Simulation summary

Task: estimate the r²SCAN result for ZrIn (I4_1/amd).
Answer: reflectance (450 nm) 49 %, reflectance (550 nm) 48 %, reflectance (633 nm) 53 % and reflectance (650 nm) 53 %

Q: What does r²SCAN give for V5Cr4Ga (P4/mmm)?
A: The electrons per atom (filled shells, Ga 4p) is 2.6 and the band centre from the Fermi level (filled shells, Ga 4p) is -3.31 eV.

Task: estimate the r²SCAN result for LaPtSi (P213).
Answer: bulk modulus 113 GPa

Q: What does r2SCAN+U give for SrCuRuO6 (C2)?
A: The mean Bader basin volume (Sr) is 17.5 Å³, the mean Bader basin volume (Cu) is 8.4 Å³, the mean Bader basin volume (Ru) is 9.2 Å³ and the mean Bader basin volume (O) is 14.2 Å³.